Simulation summary

* cubic perovskite BaMoO3, neutral V_O defect, 40-atom cell, from the pure elements: GGA-PBEsol (remark: doubtful: the cell's symmetry or starting geometry may have kept it from a lower structure) defect formation energy 5.88 eV
* (010)-oriented orthorhombic RuNiGe2 surface (space group Pmn2_1), 5.6 Å film: GGA-PBEsol work function 4.72 eV
* trigonal TaNb2CN2 (space group P3m1), Sn_Nb defect (next to 3 C and 3 N), 1 in 8: SevenNet-0 (machine-learned potential) substitution energy 3.72 eV
* Ga2Al3P5 (space group Cm): r2SCAN meta-GGA lattice constant a 12.81 Å, lattice constant b 3.866 Å, lattice constant c 9.461 Å, β of the conventional cell 119.5 °
* CdI2-type cobalt dioxide, isolated sheet, 3 layers: rev-vdW-DF2 work function 7.93 eV
* gallium phosphide, (110) surface slab, about 10 Å thick, with Sb for the outermost P: r2SCAN+SOC electron affinity 4.10 eV
* (010)-oriented monoclinic NbVO5 surface (space group Cm), 5.5 Å film: MACE-MPA-0+D3(BJ) (machine-learned potential) surface energy 0.62 J/m²
* (100)-oriented orthorhombic HfZrN2 surface (space group Pmmn), 9.4 Å film: GGA-PBEsol density of states within about 0.2 eV of the Fermi level 0.518 states/eV per atom
* tetragonal iron selenide (space group P4/nmm), isolated sheet, 1 layer: r2SCAN meta-GGA (remark: doubtful: it includes the strain energy of another functional's geometry) energy of formation -0.03 eV per atom
* cubic Ir4Al3Ga (space group Im-3m): GGA-PBEsol energy of formation -0.80 eV per atom
* tetragonal Al2AsN (space group P4/mmm): PW91 (remark: doubtful) density of states within about 0.4 eV of the Fermi level 0.167 states/eV per atom
* (001)-oriented monoclinic TiIrSi2 surface (space group P2_1/m), 18.1 Å film: GGA-PBEsol density of states within about 0.2 eV of the Fermi level 0.555 states/eV per atom
* tetragonal Ti4Nb3Al9 (space group P4/mmm), neutral Al_Ti defect (site 2 of 3), 32-atom cell: r2SCAN meta-GGA density of states within about 0.4 eV of the Fermi level 0.549 states/eV per atom
* rhombohedral Sr4SSe3 (space group R-3m), Bi_S defect, 1 in 4: GGA-PBE net spin moment of the cell 1 μB, largest spin moment on one atom 0.325 μB
* monoclinic Al4HfZrC5 (space group Cm), Hg_Al defect (site 1 of 4), 1 in 12: PET-OMat-S (machine-learned potential) substitution energy 5.32 eV
* tetragonal B2Te5 (space group I4/m): HSE06 hybrid DFT calculated band gap 1.29 eV